First-principles data

* hydroxylated monoclinic ZrO2(-111) surface (4.5 bridging OH/nm²), surface Zr atom (bonded to 6 O, and to O of the adsorbate; 1.6 Å below the adsorbate-free surface's top heavy atom) beside intact adsorbed CF3COOH, coverage 0.75 per nm²: r2SCAN+rVV10 (remark: at best metastable, as a reacted form is lower; a bond of the surface opens) shortest Zr–O bond length 2.01 angstrom, largest bonded Zr–O distance 2.33 angstrom, substrate–adsorbate bond distance d(Zr–O) 2.66 angstrom